optB88-vdW//rev-vdW-DF2 predicts that CH$_{3}$ adsorbed at Al/Ni-terminated NiAl(110) with 3.0 nm⁻² of pre-adsorbed Me-amd (1.64 nm² cell, Me-amd: N,N'-dimethylacetamidinate) (remark: the same calculation in rev-vdW-DF2 missed its lab check on clean surfaces; the clean surface's cell may differ in width) has a change in adsorption energy from the clean surface (positive if weaker) of 0.08 eV.